{"compound": "Pt diffusion along the coincidence interface of Rh(111) with Ti-terminated TiN(111)", "system": "matched at 16:13 surface cells, rotated by 13.9°, TiN strained by -0.4% and -0.4%", "method": "PBEsol", "remark": "the same calculation in r2SCAN missed its lab check; an idealized interface; metastable, as the host can rebuild around the defect", "segregation energy from its most stable site in bulk Rh (negative if bound) [eV]": -0.33}